Simulation summary

According to r²SCAN+rVV10, the reaction MoO2(acac)2 → C10H13MoO6* + H* (by C-H scission; MoO2(acac)2 = bis(acetylacetonato)dioxomolybdenum) at a full inhibitor layer of bis(dimethylamino)dimethylsilane (bound by SiMe2(NMe2)2 → SiC6H17N2* + ½ H2; 2.0 per nm²) on Mo (110), bare (1.54 nm² cell) (remark: not checked against measurements; a product has no bond to the surface, and might desorb; the inhibitors move aside, over an unknown barrier) has a ΔE_r for forming the adsorbed products from the non-interacting reactants of -1.10 eV. At the RPBE//r²SCAN+rVV10 level, the etch step *RuO + *O → RuO2(g) (the Ru is an adatom, and takes O from the terrace) on Ru(0001) + 1.0 O nm⁻² (terrace) (1.01 nm² cell) (remark: not checked against measurements; a structure isn't fully relaxed; its electronic state is in doubt; the open-shell product is less sure) shows an energy change of reaction through to fully separated products of 3.74 eV, a desorption energy (E_des) of the gas-phase product of 3.36 eV and a product desorption energy, starting from its lowest-energy adsorption mode found of 3.46 eV.